DFT results

[HSE06 on r2SCAN geometries] amorphous mixed oxide of indium, gallium and zinc in the atomic proportions 1:4:1, O atom (bonded to 1 In, 1 Ga and 1 Zn; 3.10 Å from the defect) at an O vacancy (charge 0; the missing O was bonded to 3 Ga; nearest metals Ga at 1.4 Å, Ga at 1.6 Å, Ga at 2.1 Å, Ga at 2.8 Å and Ga at 3.4 Å) (remark: such values missed their lab check; a learned potential made the glass): ¹⁷O quadrupole coupling C_Q (eQV_zz/h) = 5.37 MHz
[CCSD(T)//ωB97X-D3(BJ)] gas-phase dissociative electron attachment e⁻ + AlMe2(NCO) → AlMe2 + NCO⁻ (remark: not checked against measurements): thermodynamic energy threshold E_thr at 0 K = 1.92 eV
[r2SCAN with semicore states] amorphous In-Ga-Zn oxide (In:Ga:Zn = 2:1:3), Zn atom (bonded to 4 O at 1.96 to 2.08 Å), defect-free, quenched sample 1 (remark: such values missed their lab check; a learned potential made the glass; the sign means little, as η is near 1): zinc-67 quadrupolar coupling C_Q = 19.1 MHz
[optB88-vdW//rev-vdW-DF2] reaction Al(C2H5)2(EtCp)* → Al(C2H5)2* + (EtCp)* on Al/Ir-terminated IrAl(110) (remark: the same calculation in rev-vdW-DF2 missed its lab check): activation energy (E_a) relative to the adsorbed reactant state = 0.64 eV, E_TS − E(gas-phase reactant) = -2.43 eV